DFT results

* SrNi₂Ga₂ (I4/mmm, tetragonal): HSE06 (remark: doubtful: it relaxed to a cell whose proportions differ from the given one's by over 8%) volume 18.5 Å³/atom